First-principles data

rev-vdW-DF2//r2SCAN+rVV10 run on clean (100) surface of TiN, reaction [C2H5S]* + Ru(EtCp)2 → EtCp* + [C2H5S]Ru(EtCp) (Ru(EtCp)2 = bis(ethylcyclopentadienyl)ruthenium) at a full inhibitor layer of diethyl sulfide (bound by Et2S → C2H5S* + C2H5*; 2.2 per nm²), less one molecule per cell,, supercell area of 1.78 nm² (remark: not checked against measurements) finished: ΔE_rxn (separated reactants → separated products) = 2.41 eV
r2SCAN+rVV10 run on bare (0001) face of ruthenium, reaction [C2H5S]* + Hf(NMe2)4 → NMe2* + [C2H5S]Hf(NMe2)3 (Hf(NMe2)4 = tetrakis(dimethylamido)hafnium) at a full inhibitor layer of diethyl disulfide (bound by Et2S2 → 2 C2H5S*; 2.5 per nm²), less one molecule per cell,, supercell area of 1.57 nm² (remark: not checked against measurements) finished: reaction energy from the separated reactants to the adsorbed products = -0.42 eV
HSE06-D3(BJ)//r2SCAN+rVV10 run on OH-terminated monoclinic HfO₂(-111) (2.3 terminal and 2.3 bridging OH nm⁻²), reaction O-H* + MoOCl4 → O-MoOCl3* + HCl, supercell area of 1.31 nm² (remark: not checked against measurements) finished: ΔE_rxn (separated reactants → separated products) = -1.21 eV
r2SCAN+rVV10 run on Cu2O(100) with 5.6 bridging OH per nm² (a model of copper's native oxide), carrying the product of O-H* + RuCpEt(CO)2 → O-RuEt(CO)2* + CpH, reaction RuEt(CO)2* + H2 → RuH(CO)2* + C2H6, supercell area of 1.43 nm² (remark: not checked against measurements; the precursor's own reaction is doubtful) finished: ΔE_rxn (separated reactants → separated products) = 0.33 eV, energy of the separated products relative to the separated reactants, with surface annealing = -0.49 eV